Simulation summary

titanium nitride (TiN) (Fm-3m), cleavage fracture on (100) planes, cleavage across an interplanar gap of 2.12 Å, exposing Ti and N atoms on each side
functional: PBEsol on rescaled r2SCAN geometries
remark: not checked against measurements
relaxed work of separation W_sep in the 1×1 surface cell (both surfaces combined): 3.00 J/m2
rigid W_sep (both faces together, unrelaxed): 3.66 J/m2
maximum traction under rigid separation (estimated at the r2SCAN peak-traction opening): 33.4 GPa

aluminum (Al) (Fm-3m), (111) cleavage with Ge replacing Al atoms at the fracture plane, Γ_Ge = 3.63 nm⁻² (1 per 4 primitive 2D cells), cell charge q = 0, cleaved between atomic planes spaced by 2.30 Å
functional: r2SCAN+rVV10 on r2SCAN geometries
remark: not checked against measurements
relaxed work of separation W_sep (both surfaces combined): 1.973 J/m2

Cu (Fm-3m), cleavage through a sheet of Mo on Cu sites in the (111) plane, 4.52 Mo per nm² or 1 per 4 primitive cells of the plane, neutral cell, cut between atomic planes 2.06 Å apart
functional: PBEsol on rescaled r2SCAN geometries
remark: not checked against measurements; may be of another magnetic state
relaxed work of separation W_sep (both surfaces combined): 3.47 J/m2

diplatinum silicide (Pt2Si) (I4/mmm), cleavage fracture on (100) planes, cleavage across an interplanar gap of 1.97 Å, exposing Pt and Si atoms on each side
functional: PBEsol on rescaled r2SCAN geometries
remark: not checked against measurements
relaxed work of separation W_sep in the 1×1 surface cell (both surfaces combined): 3.63 J/m2
rigid W_sep (both faces together, unrelaxed): 3.83 J/m2
maximum traction under rigid separation (estimated at the r2SCAN peak-traction opening): 30.8 GPa

Ir (Fm-3m), cleavage on the (111) plane, cut between atomic planes 2.22 Å apart
functional: r²SCAN
remark: not checked against measurements
relaxed work of separation W_sep in the 1×1 surface cell (both surfaces combined): 5.05 J/m2
rigid W_sep (both faces together, unrelaxed): 5.13 J/m2
peak tensile stress in unrelaxed cleavage: 42.8 GPa
opening δ at σ_max: 0.45 angstrom
unrelaxed cleavage energy per broken bond: 0.68 eV

ruthenium (Ru) (P6_3/mmc), brittle cleavage on a (0001) plane containing an interstitial hydrogen layer, H coverage of the plane 15.79 atoms nm⁻² or 1 per primitive 1×1 cell, no net cell charge, cleavage through a 2.13 Å interlayer gap
functional: r²SCAN
remark: not checked against measurements
relaxed work of separation W_sep (both surfaces combined): 3.36 J/m2

TaN (Fm-3m), cleavage on the (100) plane, cut between atomic planes 2.20 Å apart, with Ta and N outermost on both sides
functional: RPBE on rescaled r2SCAN geometries
remark: not checked against measurements; may be of another magnetic state; in r2SCAN the structure is unstable, or nearly so, even before it's strained; may depend on the slab's thickness
relaxed work of separation W_sep in the 1×1 surface cell (both surfaces combined): 1.456 J/m2

barium fluoride (BaF2) (Fm-3m), cleavage fracture on (110) planes, CaF2 prototype, layer spacing at the cut 2.19 Å, each side ending in a mixed Ba/F plane
functional: PBEsol on rescaled r2SCAN geometries
remark: not checked against measurements
relaxed work of separation W_sep in the 1×1 surface cell (both surfaces combined): 0.905 J/m2
rigid W_sep (both faces together, unrelaxed): 1.063 J/m2
maximum traction under rigid separation (estimated at the r2SCAN peak-traction opening): 7.14 GPa

aluminum nitride (AlN) (P6_3mc), cleavage fracture on (11-20) planes, hexagonal wurtzite, split between atomic layers originally 1.55 Å apart, Al and N in both surface layers
functional: HSE06 on r2SCAN geometries
remark: not checked against measurements
relaxed work of separation W_sep in the 1×1 surface cell (both surfaces combined): 4.88 J/m2

cobalt (Co) (P6_3/mmc), (0001) cleavage with Ga replacing Co atoms at the fracture plane, Γ_Ga = 4.78 nm⁻² (1 per 4 primitive 2D cells), cell charge q = 0, cleaved between atomic planes spaced by 1.98 Å
functional: GGA-PBEsol
remark: not checked against measurements
relaxed work of separation W_sep (both surfaces combined): 4.34 J/m2

iron monoaluminide (FeAl) (Pm-3m), cleavage fracture on (100) planes, fracture surfaces ending in Fe and Al layers respectively, originally 1.42 Å apart
functional: PBEsol on rescaled r2SCAN geometries
remark: not checked against measurements
relaxed work of separation W_sep in the 1×1 surface cell (both surfaces combined): 6.12 J/m2
rigid W_sep (both faces together, unrelaxed): 6.38 J/m2
maximum traction under rigid separation (estimated at the r2SCAN peak-traction opening): 36.5 GPa

titanium carbide (TiC) (Fm-3m), cleavage fracture on (100) planes, cleavage across an interplanar gap of 2.16 Å, exposing Ti and C atoms on each side
functional: PBEsol on rescaled r2SCAN geometries
remark: not checked against measurements
relaxed work of separation W_sep in the 1×1 surface cell (both surfaces combined): 3.79 J/m2
rigid W_sep (both faces together, unrelaxed): 4.08 J/m2
maximum traction under rigid separation (estimated at the r2SCAN peak-traction opening): 34.0 GPa